Calculated properties

## bcc W(110) / L10 TiAl(101) junction, bottom → top, 12:6 surface cells, ε_max = 2.4%, close-packed rows ∥
PBEsol + Landauer transport results
remark: the same calculation in r2SCAN missed its lab check on sharp joins of pure metals; an idealized interface; its magnetic state is unsure
Sharvin-corrected specific resistance: 1.61 fΩ m²
mean probability of electron backscattering into the lower W for incidence from that side: 59.5 %
mean electron reflection probability for incidence from the upper TiAl: 58.0 %
Landauer conductance per unit cross-sectional area: 0.3658 ×10¹⁵ S/m²

## asymmetric 27.8° grain boundary (2 -8 7)/(-10 4 1) (Σ13) in L12 Al3Lu
r²SCAN + Landauer transport results
remark: this method missed its lab check on pure metals' clean boundaries; a lower structure may exist
Sharvin-corrected specific resistance: 1.82 fΩ m²
average probability that an electron coming from the (2 8̄ 7) grain is reflected: 50.4 %
average probability that an electron coming from the (1̄0 4 1) grain is reflected: 51.4 %
Landauer conductance per unit cross-sectional area: 0.2804 ×10¹⁵ S/m²

## Σ41 (540)[001] symmetric tilt grain boundary in CsCl-type RuAl
PBEsol + Landauer transport results
remark: the same calculation in r2SCAN missed its lab check on pure metals' clean boundaries; a lower structure may exist; may depend on the cell's size; its magnetic state is unsure
Sharvin-corrected specific resistance: 0.543 fΩ m²
mean probability of electron backscattering at the interface: 42.5 %
Landauer conductance per unit cross-sectional area: 0.7838 ×10¹⁵ S/m²

## asymmetric 48.2° grain boundary (5 -7 1)/(-1 -1 1) (Σ15) in CsCl-type NiAl
LAK + Landauer transport results
remark: the same calculation in r2SCAN missed its lab check on pure metals' clean boundaries
Sharvin-corrected specific resistance: 0.909 fΩ m²
average probability that an electron coming from the (5 7̄ 1) grain is reflected: 47.6 %
average probability that an electron coming from the (1̄ 1̄ 1) grain is reflected: 50.1 %
Landauer conductance per unit cross-sectional area: 0.5381 ×10¹⁵ S/m²

## hcp Ru(0001) / 2 atomic planes of bcc Ta(110) / hcp Ru(0001) junction, lowest layer named first, shared in-plane supercell holding 11:9:11 surface cells, peak strain 0.1%, angle between close-packed rows across the lower interface 5°, across the upper 5°
PBEsol + Landauer transport results
remark: the same calculation in r2SCAN missed its lab check on sharp joins of pure metals; an idealized interface
Sharvin-corrected specific resistance: 1.27 fΩ m²
mean probability of electron backscattering at the interface: 68.1 %
Landauer conductance per unit cross-sectional area: 0.5362 ×10¹⁵ S/m²

## fcc Cu(111)/B (3 atoms/nm²)/fcc Cu(111) interface, written bottom/top, close-packed rows ∥, the two leads aligned with each other
LAK + Landauer transport results
remark: the same calculation in r2SCAN missed its lab check on sharp joins of pure metals; an idealized interface
Sharvin-corrected specific resistance: 0.207 fΩ m²
mean probability of electron backscattering at the interface: 18.8 %
Landauer conductance per unit cross-sectional area: 0.9080 ×10¹⁵ S/m²

## bcc Mo(110) / C11b Re2Al(103) junction, bottom → top, 6:2 surface cells, ε_max = 2.8%, close-packed rows ∥
r²SCAN + Landauer transport results
remark: this method missed its lab check on sharp joins of pure metals; an idealized interface; it has moments that may be an artifact
Sharvin-corrected specific resistance: 1.80 fΩ m²
mean probability of electron backscattering into the lower Mo for incidence from that side: 72.8 %
mean electron reflection probability for incidence from the upper Re₂Al: 45.1 %
Landauer conductance per unit cross-sectional area: 0.3280 ×10¹⁵ S/m²

## the Σ5 (740)/(810)[001] asymmetric tilt grain boundary in fcc Rh
r²SCAN + Landauer transport results
remark: this method missed its lab check; may not be converged
Sharvin-corrected specific resistance: 0.452 fΩ m²
average probability that an electron coming from the (740) grain is reflected: 51.4 %
average probability that an electron coming from the (810) grain is reflected: 51.9 %
Landauer conductance per unit cross-sectional area: 1.142 ×10¹⁵ S/m²